According to optPBE-vdW, Ba3Ag2Sb4 in C2/m (+4.5% shear strain between [001] and [010]) has a calculated band-gap energy of 0.0 eV.